formula	symmetry	functional	remark	result
ZnAuFe	#129	SevenNet-l3i5 (machine-learned potential)	doubtful: it relaxed to a cell whose proportions differ from the given one's by over 8%	Voigt–Reuss–Hill shear modulus 19.49 GPa; isotropic Young's modulus in the Voigt–Reuss–Hill (VRH) scheme 55.54 GPa; elastic stiffness coefficient c<sub>11</sub> 146.3 GPa; elastic stiffness coefficient c<sub>12</sub> 123.0 GPa; elastic stiffness coefficient c<sub>13</sub> 111.2 GPa; elastic stiffness coefficient c<sub>33</sub> 131.8 GPa
Zn<sub>3</sub>MgSe<sub>2</sub>S<sub>2</sub>	#35	PET-OMat-S (machine-learned potential)	-	Voigt–Reuss–Hill shear modulus 26.29 GPa; isotropic Young's modulus in the Voigt–Reuss–Hill (VRH) scheme 68.57 GPa; Poisson's ratio (Hill) 0.304; longitudinal sound speed in the polycrystalline material 4.794 km s⁻¹; speed of sound (shear waves, polycrystal) 2.545 km s⁻¹; Θ<sub>D</sub> (elastic) 299.4 K
SnRhY<sub>2</sub>	#11	PET-MAD-S 1.6 (machine-learned potential)	-	Voigt–Reuss–Hill shear modulus 22.96 GPa; isotropic Young's modulus in the Voigt–Reuss–Hill (VRH) scheme 62.24 GPa; Poisson's ratio (Hill) 0.356; longitudinal sound speed in the polycrystalline material 3.922 km s⁻¹; speed of sound (shear waves, polycrystal) 1.856 km s⁻¹; Θ<sub>D</sub> (elastic) 213.0 K
Ag<sub>2</sub>Pt<sub>7</sub>	#162	EAM (force field)	-	Voigt–Reuss–Hill shear modulus 61.97 GPa; isotropic Young's modulus in the Voigt–Reuss–Hill (VRH) scheme 171.7 GPa; elastic stiffness coefficient c<sub>11</sub> 356.1 GPa; elastic stiffness coefficient c<sub>12</sub> 216.6 GPa; elastic stiffness coefficient c<sub>13</sub> 195.2 GPa; elastic stiffness coefficient c<sub>33</sub> 327.9 GPa
Al<sub>3</sub>NiCo<sub>3</sub>	#160	PET-OMat-S (machine-learned potential)	-	Voigt–Reuss–Hill shear modulus 65.32 GPa; isotropic Young's modulus in the Voigt–Reuss–Hill (VRH) scheme 169.3 GPa; elastic stiffness coefficient c<sub>11</sub> 217.5 GPa; elastic stiffness coefficient c<sub>12</sub> 108.7 GPa; elastic stiffness coefficient c<sub>13</sub> 73.92 GPa; elastic stiffness coefficient c<sub>33</sub> 303.2 GPa
Sc<sub>4</sub>Y<sub>3</sub>GdO<sub>12</sub>	#6	SevenNet-l3i5+D3(BJ) (machine-learned potential)	-	Voigt–Reuss–Hill shear modulus 76.00 GPa; isotropic Young's modulus in the Voigt–Reuss–Hill (VRH) scheme 197.6 GPa; maximum phonon frequency at Γ (simulation cell) 650.5 cm⁻¹; excess enthalpy over a mechanical mixture of Pnma GdScO<sub>3</sub> and Pnma YScO<sub>3</sub> 0.202 meV/atom; Poisson's ratio (Hill) 0.300; longitudinal sound speed in the polycrystalline material 7.058 km s⁻¹
Li2TlAsS4	I-42m	DFT (LDA)	-	Voigt–Reuss–Hill shear modulus 14.01 GPa; isotropic Young's modulus in the Voigt–Reuss–Hill (VRH) scheme 37.28 GPa; elastic stiffness coefficient c<sub>11</sub> 71.29 GPa; elastic stiffness coefficient c<sub>12</sub> 38.86 GPa; elastic stiffness coefficient c<sub>13</sub> 21.66 GPa; elastic stiffness coefficient c<sub>33</sub> 42.58 GPa
AlTi<sub>8</sub>	#139	EAM (force field)	-	Voigt–Reuss–Hill shear modulus 46.03 GPa; isotropic Young's modulus in the Voigt–Reuss–Hill (VRH) scheme 120.7 GPa; elastic stiffness coefficient c<sub>11</sub> 181.2 GPa; elastic stiffness coefficient c<sub>12</sub> 46.65 GPa; elastic stiffness coefficient c<sub>13</sub> 88.08 GPa; elastic stiffness coefficient c<sub>33</sub> 150.3 GPa